Q: What does r²SCAN give for HfTaMnFe in P4mm?
A: The average Hf Bader charge is 1.24 e, the average Ta Bader charge is 0.77 e, the average Mn Bader charge is -0.92 e and the average Fe Bader charge is -1.08 e.

Task: estimate the r²SCAN result for YCuBC in P4/nmm, tetragonal.
Answer: real part ε1 of the complex permittivity for 633 nm light -0.89 and imaginary part of the dielectric function at 633 nm 15

Q: What does r²SCAN+rVV10 give for antimony triazide (Sb(N3)3) in P-1, triclinic?
A: The distance to the convex hull is 613 meV/atom, the cohesive energy per atom is 4.02 eV/atom, the mass per unit volume is 2.92 g/cm3 and the SOC-corrected formation energy is 0.575 eV/atom.

Q: What does r²SCAN+rVV10 give for C12H6N2O4Pb in Pmn21, orthorhombic?
A: The distance to the convex hull is 209 meV/atom, the cohesive energy per atom is 5.54 eV/atom, the mass per unit volume is 2.91 g/cm3 and the SOC-corrected formation energy is -0.305 eV/atom.